GaAlAs<sub>2</sub> in P3m1, +3.6% biaxial strain parallel to (0001), zero out-of-plane strain
functional: CHGNet 0.3.0 (machine-learned potential)
ΔE vs. the undeformed cell: 19.36 meV/atom
mean in-plane normal stress in the tension-positive convention: 3.176 GPa

FePtNi<sub>2</sub> in Pmmm
functional: WC
net magnetization: 1.14 μB/atom